Computed values

In9Ga4BiP12 [R3, No. 146] by r2SCAN → net spin moment 0.00 μB/atom